Calculated properties

MnIrPtAu in No. 47 by r2SCAN (remark: not the ground state) → enthalpy of formation -0.2 eV atom⁻¹
Ta4CP2N in No. 164 by PET-OMat-S (machine-learned potential) → enthalpy of formation -0.8 eV atom⁻¹
In3Al2NP4 in No. 44 by HSE06 (remark: doubtful: it includes the strain energy of another functional's geometry) → enthalpy of formation -0.4 eV atom⁻¹
Mg4NbBiN6 in No. 8 by PBEsol (remark: doubtful: two programs disagree under PBEsol) → enthalpy of formation -0.6 eV atom⁻¹
CdSiO3 in R-3 by PBEsol → enthalpy of formation -2.1 eV atom⁻¹; vs expt.: CdSiO3 (phase not stated): formation enthalpy = -1189 kJ/mol (298 K)
RbZnScBr6 in No. 149 by PET-OMAD-S (machine-learned potential) → enthalpy of formation -1.6 eV atom⁻¹
Sr2Cu2HfSe5 in No. 12 by MACE-MPA-0 (machine-learned potential) → enthalpy of formation -1.3 eV atom⁻¹
SrNbNO2 in No. 108 by PBEsol → enthalpy of formation -2.4 eV atom⁻¹
CaMoO4 in P2/c by r2SCAN+D3(BJ)-ATM → enthalpy of formation -2.7 eV atom⁻¹; vs expt.: CaMoO4 (tetragonal, I41/a): formation enthalpy = -2.6705 eV/atom (298 K)
Zn2PdNi in No. 123 by PBEsol → enthalpy of formation -0.4 eV atom⁻¹
HfIrRhIn in No. 119 by LDA → enthalpy of formation -0.8 eV atom⁻¹
Ti2InZn in No. 123 by r2SCAN → enthalpy of formation -0.2 eV atom⁻¹
InGeSb in P63mc by PBEsol → enthalpy of formation 0.1 eV atom⁻¹
Cu2HgGeSe2Te2 in No. 42 by r2SCAN → enthalpy of formation -0.2 eV atom⁻¹
CoMn3B2 in No. 42 by optB86b-vdW (remark: doubtful: it includes the strain energy of another functional's geometry) → enthalpy of formation -0.3 eV atom⁻¹
Ag2SnSeSTe in No. 9 by SevenNet-0+D3(BJ) (machine-learned potential) → enthalpy of formation -0.2 eV atom⁻¹